Computed values

α-cristobalite SiO$_{2}$(101) slab bearing 4.9 single silanols (≡Si-OH) per square nanometer of surface, band of the Si-O stretch of OH bonded to Si (mixed with the motion of the slab's own bonds; bend of OH bonded to Si; 2 modes per cell) at the reacting site before the step O-SiMe3* + ZnEt2 → O-ZnEt* + SiMe3Et (earlier: SiMe3(NMe2) binds at O-H and loses NMe2 as HNMe2), 1.6 nm² cell by rev-vdW-DF2 (remark: not checked against measurements) => infrared intensity (per cell, field normal to the surface) 2.6 km/mol
otherwise H-covered Si(110), band of the wag of AsH2 bonded to Ge (mixed with the bend of GeH bonded to Ge and two Si; rock of AsH2 bonded to Ge; one mode per cell) at the reacting site after the step AsH3(g) → AsH2* + H* (at two bonded surface atoms (bare Ge and bare Ge)), 1.3 nm² cell by r2SCAN+rVV10 (remark: not checked against measurements; the product may have lower forms) => infrared intensity (per cell, field normal to the surface) 0.9 km/mol
β-Si$_{3}$N$_{4}$(0001) (NH$_{2}$: 6.0 nm⁻², NH: 6.0 nm⁻²), band of the antisymmetric N-H stretch of hydrogen-bonded NH2 bonded to Hf and Si (one mode per cell) at the reacting site before the step N-H* + N-HfCl3* → (N)2HfCl2* + HCl (earlier: HfCl4 binds at N-H and loses Cl as HCl), 1.5 nm² cell by rev-vdW-DF2 (remark: not checked against measurements) => infrared intensity (per cell, field normal to the surface) 24 km/mol